Simulation summary

intermetallic MgPd4Sn2 in R-3m, No. 166 was studied in r²SCAN+SOC, where its calculated electronic band gap equals 0.00 eV.
Within DFT (PBEsol), intermetallic BaGa(100) surface in I4/mmm, No. 139 (11.0 Å thick film) is found to have a calculated electronic band gap of 0.00 eV.
TiNiSi-type PtTiGe(001) surface (11.2 Å thick film) was studied in HSE06 hybrid DFT, where its calculated electronic band gap equals 0.00 eV.
Within r²SCAN+rVV10, NiPdZn10 in Imm2 is found to have a calculated electronic band gap of 0.00 eV.
Within HSE06 hybrid DFT, the (10-10) facet of aluminum silicide (Al5Si) in P-62m, No. 189 (12.7 Å thick film) is found to have a calculated electronic band gap of 0.00 eV.
Within HSE12, Mg2SeTe(11-20) surface in R3m, No. 160 (10.9 Å thick film) is found to have a calculated electronic band gap of 3.39 eV.
The (010) surface of AuNi3Sn3 in Cm (10.0 Å film) was studied in HSE06 hybrid DFT, where its calculated electronic band gap equals 0.00 eV.
The (110) facet of tantalum ruthenium oxide (TaRuO4) in I4_1md, No. 109 (4.8 Å thick film) was studied in DFT (PBEsol), where its calculated electronic band gap equals 0.00 eV.
As in C2/m was studied in DFT (PBEsol), where its calculated electronic band gap equals 0.00 eV. In experiments on As (grey amorphous), the band gap is 1.2 eV (300 K).
The (110) surface of TaRu2In in Fm-3m (8.9 Å film) was studied in DFT (PBEsol), where its calculated electronic band gap equals 0.00 eV.
Within DFT-LDA, Au2Ag7Ga2 in C2/m is found to have a calculated electronic band gap of 0.00 eV.
Within DFT-LDA, zircon-type BVO(100) surface (11.0 Å thick film) is found to have a calculated electronic band gap of 2.50 eV.
Within HISS, the (11-20) surface of Sc2AsSe in R-3m (5.7 Å film) is found to have a calculated electronic band gap of 0.00 eV.
Within PBEsol+D3(BJ), the (10-10) surface of Ca3STe2 in P63/mmc (7.3 Å film) (remark: doubtful: the cells may differ in a second way, such as a distortion that only some of them made, so their differences needn't come from the stated change) is found to have a calculated electronic band gap of 0.33 eV.
intermetallic LaAg2Al2 in P4/nmm, No. 129 was studied in r²SCAN+D3(BJ)-ATM, where its calculated electronic band gap equals 0.00 eV.
Within HSE06 hybrid DFT, the (110) facet of sodium gold carbide (NaAuC2) in P4/mmm, No. 123 (7.9 Å thick film) is found to have a calculated electronic band gap of 2.50 eV.
Within N12-SX, a (010)-oriented slab of PbS2 (lead(IV) sulfide) (~10 Å thick) is found to have a calculated electronic band gap of 1.48 eV.
Within HSE06 hybrid DFT, a (11-20)-oriented slab of intermetallic LiYbPb (≈10 Å thick, Li → Au substitution at the outermost Li sites) is found to have a calculated electronic band gap of 0.00 eV.
intermetallic Pd8AgZn2(100) surface in C2/m, No. 12 (19.6 Å thick film) was studied in HSE06 hybrid DFT, where its calculated electronic band gap equals 0.00 eV.
intermetallic MgRh2In in Fm-3m, No. 225 was studied in DFT (PBEsol), where its calculated electronic band gap equals 0.00 eV.
Sn2VS5Se in Cm, No. 8 was studied in rVV10, where its calculated electronic band gap equals 0.00 eV.
Zr2C (dizirconium carbide) in P-3m1, No. 164 was studied in r²SCAN+SOC, where its calculated electronic band gap equals 0.00 eV.
CdAg2SiS2Se2 in Fmm2, No. 42 was studied in HSE06 hybrid DFT, where its calculated electronic band gap equals 1.57 eV.
W2S2SeTe in Cm, No. 8 was studied in HSE06+D3, where its calculated electronic band gap equals 1.36 eV.
Within HSE06 hybrid DFT, intermetallic Ta2NbW3Mo6(001) surface in Immm, No. 71 (13.4 Å thick film) is found to have a calculated electronic band gap of 0.00 eV.
Fe6Pd8CoNi in Cmmm was studied in HISS, where its calculated electronic band gap equals 0.00 eV.
Within HSE06 hybrid DFT, Ga2Ag2SSe3(100) surface in C2, No. 5 (16.3 Å thick film) is found to have a calculated electronic band gap of 2.07 eV.
intermetallic Ag2In3Sn2(100) surface in C2/m, No. 12 (8.3 Å thick film) was studied in HSEsol+SOC, where its calculated electronic band gap equals 0.00 eV.
Within DFT (PBEsol), theta-aluminum oxide in C2/m, No. 12 is found to have a calculated electronic band gap of 4.54 eV. Experiment gives it a band gap of 7.4 eV (θ).
intermetallic Hf4MoPd3(110) surface in P4/mmm, No. 123 (6.9 Å thick film) was studied in DFT (PBEsol), where its calculated electronic band gap equals 0.00 eV.
intermetallic NbRuCu in I4mm, No. 107 was studied in HISS, where its calculated electronic band gap equals 0.00 eV.
Within HSE06 hybrid DFT, ZrNH(110) surface in F-43m, No. 216 (3.5 Å thick film) is found to have a calculated electronic band gap of 3.37 eV.